{"compound": "p(2×2) asymmetric-dimer reconstruction of clean Ge(100)", "system": "surface Ge atom (bonded to 3 Ge, and to Ta of the adsorbate; 0.4 Å below the adsorbate-free surface's top heavy atom) beside intact adsorbed TaCl5, coverage 0.78 per nm²", "method": "r²SCAN on r²SCAN+rVV10 geometries", "Ge Bader charge (ground state) [e]": -0.10, "Bader charge on core-ionised Ge, counting the hole's positive charge [e]": -0.42}